Simulation summary

| crystal | space group | theory | result |
|---|---|---|---|
| V3SeCl7 | Cm | r²SCAN+U+rVV10 | effective electron mass in the c direction 3.8 m₀ |
| ZnPtF₅ | C2/c | r2SCAN | [101]-direction electron mass 0.31 m₀ |
| Cs₂IrBrCl₅ | I4mm | r²SCAN+rVV10 | conduction-band effective mass parallel to the ab plane 16 m₀; effective electron mass in the c direction 14 m₀ |
| SrCaMnTiO₆ | Pma2 | r²SCAN+U | effective mass of electrons along the crystallographic b axis 0.35 m₀; effective mass of electrons along the crystallographic a axis 0.41 m₀; effective electron mass in the c direction 49 m₀ |
| CsCuCdF6 | Imma | r2SCAN | effective mass of electrons along the crystallographic a axis 0.98 m₀; effective electron mass in the c direction 41 m₀; effective mass of electrons along the crystallographic b axis 42 m₀ |
| KLiGa₂Br₈ | R-3 | r²SCAN+rVV10 | conduction-band effective mass parallel to the ab plane 0.46 m₀; effective electron mass in the c direction 0.68 m₀ |
| Pb4InSb3O13 | R3m | r2SCAN | conduction-band effective mass parallel to the ab plane 0.33 m₀; effective electron mass in the c direction 0.29 m₀ |
| C24H18Cl2N4O2 | P-1 | r²SCAN+rVV10 | electron effective mass m* along a direction tilted 11° from the reciprocal axis b* 0.90 m₀; electron effective mass in a direction tilted 9 degrees from the a axis 4.7 m₀ |
| CsLiNd₂Se₄ | Cmcm | r²SCAN+rVV10 | effective mass of electrons along the crystallographic a axis 0.27 m₀; effective mass of electrons along the crystallographic b axis 0.80 m₀; effective electron mass in the c direction 1.6 m₀ |
| LuNiO₃ | P2₁/c | r²SCAN+U | effective mass of electrons along the crystallographic b axis 1.0 m₀; electron effective mass in a direction tilted 18 degrees from the a axis 1.8 m₀; electron m* at 18° relative to the a–b plane normal 2.1 m₀ |
| NiS2 | R-3m | r²SCAN+rVV10 | conduction-band effective mass parallel to the ab plane 0.39 m₀; effective electron mass in the c direction 0.76 m₀ |
| TlSrMnCl₅ | C2/c | r²SCAN+U+rVV10 | electron m* at 13° relative to the a–b plane normal 1.0 m₀; electron effective mass in a direction tilted 13 degrees from the a axis 1.8 m₀; effective mass of electrons along the crystallographic b axis 5.5 m₀ |
| Rb₂TcI₄Br₂ | C2/m | r²SCAN+rVV10 | electron m* at 5° relative to the a–b plane normal 1.9 m₀; electron effective mass in a direction tilted 5 degrees from the a axis 3.1 m₀; effective mass of electrons along the crystallographic b axis 8.1 m₀ |
| CsUH2Br8 | P-1 | r²SCAN+rVV10 | electron effective mass in a direction tilted 7 degrees from the a axis 11 m₀; electron effective mass at 11° from [11−1] 40 m₀ |
| CsRbCu₂Se₂ | P2₁/m | r²SCAN+rVV10 | effective mass of electrons along the crystallographic b axis 0.16 m₀; electron effective mass along a direction 5° from [001] 1.1 m₀; CB effective mass m_e* at 5° from the a* direction 1.3 m₀ |
| KNd(NH₂)₄ | C2/c | r2SCAN | effective mass of electrons along the crystallographic b axis 0.46 m₀; electron effective mass in a direction tilted 4 degrees from the a axis 0.50 m₀; electron m* at 4° relative to the a–b plane normal 0.52 m₀ |